DFT results

GGA-PBEsol run on Ta5Ge3 in I4/mcm, no. 140 finished: near-Fermi-level density of states (DOS, window half-width ≈ 0.4 eV) = 0.489 states/eV per atom
PBE+U run on Cs2MnW3O12 in R-3m, no. 166 finished: E_f = -2.23 eV per atom
LAK run on MgCo6P4 in P-6m2, no. 187, uniaxial strain ε = -1% along [0001] finished: calculated bandgap energy = 0.00 eV
PBE+D3(BJ) run on AlB3N4 in Imm2, no. 44, under 6 GPa finished: atomic volume = 9.1 A^3/atom